Sr3ZrHf2O9 (P4/mmm) (on the lattice of Sr3ZrTi2O9) was studied in r2SCAN, where its computed Eg^dir equals 4.392 eV.

Within MACE-MPA-0 (machine-learned potential), ordered SnS1.25Se0.75 (Cm, No. 8) (remark: without LO-TO splitting) is found to have a highest-frequency Γ mode without LO–TO splitting of 290 cm-1.

Within r2SCAN, Hf1 Si4 Ta1 Ti2 (Pmmm, No. 47) is found to have an a-axis length of 3.651 Å, a b-axis length of 4.542 Å, a c lattice constant of 7.520 Å, a density ρ of 7.559 g/cm3, a nearest-neighbor distance averaged over all atoms of 2.597 Å and a d_min(Si–first shell) of 2.565 Å.

Within PBE+D3(BJ), ordered AlSe0.5S0.5 (P-3m1, No. 164) (remark: without LO-TO splitting) is found to have a highest-frequency Γ mode without LO–TO splitting of 478 cm-1.

N8 Nb5 Ti3 (P2/m, No. 10) (-1% strain applied along the [010] axis) was studied in PBEsol, where its a-axis length equals 5.312 Å, its b-axis length equals 3.016 Å, its c lattice constant equals 10.18 Å, its density ρ equals 7.462 g/cm3, its nearest-neighbor distance averaged over all atoms equals 2.130 Å and its d_min(Nb–first shell) equals 2.169 Å.

O9 Ti4 Y2 (R3, No. 146) was studied in PBEsol, where its mean density of states in a window of roughly ±0.4 eV centred on EF equals 0.463 states/eV per atom.

Within PBEsol, Si1 Te1 Zr1 (P4/nmm, No. 129) is found to have a stiffness matrix element C44 of 66.83 GPa, a Poisson's ratio (Hill) of 0.201, an aggregate compressional wave velocity VP of 4.745 km/s, a vt (polycrystal) of 2.903 km/s and a ΘD (elastic) of 347.0 K.

A sheet of Ga6 S3 Se2 Te1 (uniaxial strain εxx = +1.6%, x ∥ shortest lattice vector) was studied in r2SCAN, where its CBM effective mass equals 0.20 m₀.

BaCo2SbBi (P4/nmm) was studied in PBE, where its E_form equals -0.2 eV/atom.

cubic BP was studied in TASK, where its hole conductivity effective mass (directional harmonic mean) equals 0.230 m₀.

Nb1 O6 Pb2 Sc1 (Pmm2, No. 25) was studied in PBEsol (remark: doubtful), where its CBM effective mass equals 0.87 m₀.

Au1 Co1 Si2 (Pmn21, No. 31) was studied in MACE-MPA-0 (machine-learned potential) (remark: without LO-TO splitting), where its highest-frequency Γ mode without LO–TO splitting equals 356 cm-1.